Calculated properties

## Nb2Hf2CN3 (P2/m, no. 10), neutral B at an interstitial site (B_i), 32-atom cell, μ_i = μ_i(pure element)
r2SCAN+SOC results
remark: doubtful: it includes the strain energy of another functional's geometry
formation energy: 3.02 eV

## YLaP2 (P4/mmm, no. 123), neutral La vacancy defect (VLa), 32-atom cell, μ_i = μ_i(pure element)
N12 results
remark: doubtful: it includes the strain energy of another functional's geometry
formation energy: 7.30 eV